Computed values

HZO (space group P21, #4), Ag(Hf), ordered alloy by r2SCAN meta-GGA (remark: the spin is unsure) -> Ag site-projected magnetic moment inside the PAW augmentation sphere, defect charge -2 0.47 Bohr magnetons